Computed values

Formula	Symmetry	System	Method	Remark	Result
(101) surface of α-cristobalite SiO2 with 4.9 Q³ silanols/nm²	-	band of the O-H stretch of weakly hydrogen-bonded OH bonded to Si (the lower in wavenumber of 2 such; 2 modes per cell) at the reacting site before the step O-H* + SiMe2(NMe2)2 → O-SiMe2(NMe2)* + HNMe2, in-plane cell area of 1.6 nm²	rev-vdW-DF2	not checked against measurements	infrared intensity (per cell, field normal to the surface) 33 km/mol
InGaZnO4 (indium gallium zinc oxide)	P2/m	W_Ga center, Ga and Zn ordered in rows, charge +2, spin 1/2, about Cs symmetry, nucleus: In with 6 O at 2.15 to 2.32 Å, 3.73 Å from the atom with the most spin	PBEsol on HSE06 geometries	sensitive to the k-mesh; the isotropic part lacks core polarization	isotropic ¹¹⁵In hyperfine coupling a 43.2 MHz; axial ¹¹⁵In hyperfine coupling b (A∥ = a + 2b) 3.39 MHz